DFT results

- HfO2: polar orthorhombic HfO2 with 1 O, 1 Zr and 1 H added, and 1 Hf removed, in charge state −2, structure c0851c: PBEsol E − E_start 0.28 eV
- GaN: GaN with 1 O added, and 1 Ga and 1 N removed, in charge state −1, structure 917f58: PBEsol E − E_start -1.12 eV
- Si: the Si(001) surface with 1 Br, 1 Cl and 2 H added, structure 657b43: PBEsol E − E_start -1.58 eV
- InSe monolayer with 3 extra O and 1 extra Se (model 352945): r2SCAN E − E_start -0.61 eV
- SiO2: α-quartz with 2 N and 1 O added, structure a26502: PBEsol E − E_start -1.37 eV
- SiC: 4H-SiC with 1 C, 1 N and 1 O added, and 2 Si removed, structure cc1b23: PBEsol E − E_start -14.97 eV
- BN: monolayer hexagonal BN with 3 C added and 1 N removed, structure a7bbf0: PBEsol E − E_start -0.16 eV
- AlN: AlN with 1 B, 1 Sc and 1 H added, and 2 Al removed, in charge state −1, structure 1d6cd0: PBEsol E − E_start -1.72 eV